With DFT-r2SCAN, we obtain for Na$_3$Cd$_2$SbO$_6$ [C2/m, monoclinic] (temperature: 300 K) a 50% quantile of the κ$_L$-weighted phonon frequency distribution of 53 cm⁻¹ and a 90% quantile of the κ$_L$-weighted phonon frequency distribution of 144 cm⁻¹.
Calculations on ilmenite-type ZnGeO$_3$ (temperature: 300 K) with DFT-r2SCAN yield a 50% quantile of the κ$_L$-weighted phonon frequency distribution of 74 cm⁻¹ and a 90% quantile of the κ$_L$-weighted phonon frequency distribution of 208 cm⁻¹.
Calculations on Sr2InOsO6 [P21/c] (at 300 K) with DFT-r2SCAN yield a 50% quantile of the κ$_L$-weighted phonon frequency distribution of 60 cm⁻¹ and a 90% quantile of the κ$_L$-weighted phonon frequency distribution of 200 cm⁻¹.
With DFT-r2SCAN, we obtain for Ti3O3N2 [Cmcm] (at 600 K) a 50% quantile of the κ$_L$-weighted phonon frequency distribution of 84 cm⁻¹ and a 90% quantile of the κ$_L$-weighted phonon frequency distribution of 319 cm⁻¹.
With r2SCAN+rVV10, we obtain for demicheleite-(Br) (BiSBr) (temperature: 300 K) a 50% quantile of the κ$_L$-weighted phonon frequency distribution of 32 cm⁻¹ and a 90% quantile of the κ$_L$-weighted phonon frequency distribution of 100 cm⁻¹.
With DFT-r2SCAN, we obtain for CrN [P63/mmc] (at 300 K) a 50% quantile of the κ$_L$-weighted phonon frequency distribution of 135 cm⁻¹ and a 90% quantile of the κ$_L$-weighted phonon frequency distribution of 263 cm⁻¹.
With DFT-r2SCAN, we obtain for GeIrS [P2$_1$/c, monoclinic] (temperature: 600 K) a 50% quantile of the κ$_L$-weighted phonon frequency distribution of 70 cm⁻¹ and a 90% quantile of the κ$_L$-weighted phonon frequency distribution of 119 cm⁻¹.
With DFT-r2SCAN, we obtain for Sr₂ScAlS₅ [Cmc2₁] (T/K = 300) a 50% quantile of the κ$_L$-weighted phonon frequency distribution of 49 cm⁻¹ and a 90% quantile of the κ$_L$-weighted phonon frequency distribution of 181 cm⁻¹.